DFT results

With r²SCAN, we obtain for aluminum in Im-3m (remark: doubtful) a mean magnitude of the group velocity on the Fermi surface of 16.78 10⁵ m/s.
Calculations on Fe<sub>2</sub>KAs<sub>2</sub> in I4/mmm with SCAN yield an average DOS within approximately ±0.2 eV of the Fermi level of 0.565 states/eV per atom, a spin polarization near E<sub>F</sub> of -18.56 % and a maximum atom-resolved spin moment of 1.452 Bohr magnetons.
With r²SCAN, we obtain for Al<sub>7</sub>P<sub>4</sub>As<sub>2</sub>Sb in Cm (remark: doubtful) an electron effective mass of 0.33 mₑ.
With revTPSS, we obtain for alpha-NaFeO2-type lithium indium diselenide in R-3m (on the lattice of LiGdSe2) (remark: doubtful) a hole effective mass (harmonic mean over directions) of 0.627 mₑ.